First-principles data

cubic K2PtBr6, under +1.2% shear between [110] and [001] | TASK | hole conductivity effective mass (directional harmonic mean) 1.219 m_e